DFT results

crystal	symmetry	system	theory	calculated VBM–CBM gap [eV]
ordered AlTe₀.₅Se₀.₅	No. 156	-	GW (G₀W₀@HSE06)	2.13
PbZn₄Te₅	No. 119	-	PBE0	1.94
VOCl2	C2/m	on the lattice of NbOCl2	LDA	0.00
anosovite-type tantalum(V) nitride	-	uniaxially strained by +3% along [001], zero transverse strain	HSE06	2.13